Calculated properties

1. nickel indium niobium oxide NiIn$_{5}$Nb$_{6}$O$_{24}$ [P$\bar{1}$]: r2SCAN net magnetic moment μ 0.00 μB/atom
2. Na3CdOF3 [P4/mmm]: r²SCAN+rVV10 net magnetic moment μ 0.00 μB/atom
3. nickel copper zinc silicide Ni$_{2}$CuZn$_{2}$Si [P4/mmm]: PBEsol crystal density 8.14 g/cm^3, energy relative to competing phases 30 meV atom⁻¹, DOS at the Fermi level 0.34 per eV per atom
4. Ir [C2/m], nonmagnetic calculation: r2SCAN crystal density 20.69 g/cm^3, cohesive energy 6.89 eV atom⁻¹, DOS at the Fermi level 1.03 per eV per atom; vs observed: Ir (Fm-3m): cohesive energy = 665 kJ/mol (enthalpy of atomization); Ir (fcc, Fm-3m): density = 22.5 g/cm³ (293 K)
5. strontium zirconium nitride SrZr$_{2}$N$_{3}$ [P6$_{3}$mc], (10$\bar{1}$1) face: r2SCAN E$_{surf}$ 1.49 J m-2
6. Zr2CO [P63mc], (10-12) surface: r2SCAN E$_{surf}$ 2.15 J m-2
7. intermetallic CoGa$_{2}$Al$_{6}$ (0001) surface [P$\bar{6}$2m], nonmagnetic calculation: r2SCAN E$_{surf}$ 0.92 J m-2
8. Ti2TaP6TeO24 [R3]: r²SCAN, harmonic r2SCAN wavenumber of the lowest Γ-point optical phonon (negative when imaginary) 61 cm^-1, highest q = 0 phonon frequency from the analytic part of the r2SCAN dynamical matrix 1293 cm^-1, r2SCAN frequency of the softest cell-doubling mode (imaginary shown as negative) 39 cm^-1, r2SCAN most negative phonon frequency (0 if no imaginary modes) 0 cm^-1, maximum phonon wavenumber at the r2SCAN level 1297 cm^-1, mode-averaged phonon frequency ω$_{avg}$ from the r2SCAN meta-GGA 500 cm^-1
9. Li$_{2}$Mg$_{2}$Nb$_{5}$Ir$_{5}$Zn$_{4}$Ga$_{2}$ [Imm2]: HSE06 calculated band-gap energy 1.10 eV
10. intermetallic CaYNi$_{4}$ [F$\bar{4}$3m], compare: mixture: PBEsol against the same mixture relaxed again ΔE vs. competing-phase mixture (PBEsol) 7 meV atom⁻¹
11. Pt13Te15 [R3m]: r²SCAN+D4 net magnetic moment μ 0.00 μB/atom
12. zinc vanadium oxide Zn$_{3}$V$_{2}$O$_{8}$ [P2$_{1}$/c], (031) face: r2SCAN E$_{surf}$ 0.66 J m-2
13. hafnium silver nitride Hf$_{2}$Ag$_{2}$N [R$\bar{3}$m]: r2SCAN net magnetic moment μ 0.00 μB/atom
14. strontium bismuth selenide Sr$_{6}$Bi$_{2}$Se$_{3}$ [C2/m]: r2SCAN net magnetic moment μ 0.00 μB/atom
15. barium yttrium rhenium oxide Ba$_{2}$YReO$_{6}$ [Fm$\bar{3}$m]: r2SCAN G-modulus 68 GPa, Young's modulus 177 GPa
16. MoNiPt [Pmmn]: r2SCAN bulk modulus B 271 GPa